First-principles data

r²SCAN+rVV10 run on In3Ga2Bi2 (C2/m) finished: hyperbolic bandwidth = 0.00 eV, average interband ε₂ between 800 and 2500 nm = 65